Simulation summary

Crystal & Symmetry & System & Functional & Remark & Result \\
\hline
Rb3FrBr4 & Cmmm, no. 65 & - & PET-MAD-S 1.6 (machine-learned potential) & - & G_VRH 6.22 GPa; Hill-averaged Young's modulus 15.73 GPa; Poisson's ratio (Hill) 0.264; polycrystalline longitudinal elastic wave velocity vl 2.291 km/s; polycrystalline transverse sound velocity 1.297 km/s; Debye temperature derived from elastic moduli 120.9 K \\
Mg4TeSe3 & Pm-3m & +2% biaxial strain in the (111) plane & LDA & - & calculated Eg (direct) 0.878 eV \\
Hf2In2O7 & C2/m, no. 12 & cell parameters taken from Sc2Hf2O7 & TM & - & calculated Eg (direct) 2.859 eV \\
Cu2AgIr & P4/mmm, no. 123 & - & HISS & - & lowest zone-center optical phonon frequency (negative if imaginary) 81.96 cm⁻¹ \\
SrP & C2/m & - & AM05 & doubtful: it includes the strain energy of another functional's geometry & enthalpy of formation -0.83 eV per atom \\
InPd3C & Pm-3m, no. 221 & - & HSE06 & - & enthalpy of formation -0.14 eV per atom \\
GaCdSbTe & R3m, no. 160 & - & PBEsol & - & lowest zone-center optical phonon frequency (negative if imaginary) 33.58 cm⁻¹ \\
Ni2PtGe3 & P4/mmm, no. 123 & - & LDA & without LO-TO splitting & highest optical phonon frequency at Γ 203 cm⁻¹ \\
PbSnGe2Si8 & P1, no. 1 & +1.2% (010) biaxial strain & PBEsol & doubtful: the gap is so narrow that the bands may be crossed or inverted & calculated band gap Eg 0.04 eV \\
ThAg2Br6 & P-31m, no. 162 & - & DD-RSH-CAM & - & calculated band gap Eg 5.36 eV \\
Zn2MgSe2Te & Cmc21, no. 36 & - & r²SCAN & - & mean atomic volume 25.9 A^3/atom \\
Zn2HgSe2Te & Cm & - & WC & - & enthalpy of formation -0.40 eV per atom \\
SrNiAgZn & R3m & - & MACE-MPA-0 (machine-learned potential) & - & elastic stiffness coefficient c44 14.58 GPa; Poisson's ratio (Hill) 0.295; polycrystalline longitudinal elastic wave velocity vl 3.530 km/s; polycrystalline transverse sound velocity 1.903 km/s; Debye temperature derived from elastic moduli 224.0 K \\
CrB-type YSi & Cmcm & -1.6% uniaxial strain along [100] & HSE06 & without LO-TO splitting & highest optical phonon frequency at Γ 347 cm⁻¹ \\
VWTe4 & P-6m2, no. 187 & - & optB86b-vdW & - & magnetization M 0.15 μ_B/atom \\
VCdAg2Te4 & I-42m, no. 121 & uniaxial strain ∥ [001]: -1.5%, transverse dimensions constant & HISS & doubtful: it relaxed to a cell whose proportions differ from the given one's by over 8% & mean density of states in a window of roughly ±0.2 eV centred on EF 0.259 states/eV per atom; spin polarisation of the electronic states near the Fermi level 76.18 %; largest local magnetic moment (spin contribution) 2.077 μ_B; energy difference ΔE with respect to the unstrained lattice 1.398 meV per atom; stress along the uniaxial loading direction (positive for tension) -0.906 GPa \\